Calculations on a (10-10) film of PdSe2Zr6 (≈13-Å-thick layer with the outermost Zr substituted by Ti, indices in the ordered crystal's lattice basis) with HISS yield a theoretical band gap of 0.0 eV. Calculations on a (100) film of Au2InNi (~8 Å thick ({110} of the parent tetragonal lattice), outermost In replaced by Al) with vdW-DF-C09 yield a theoretical band gap of 0.0 eV.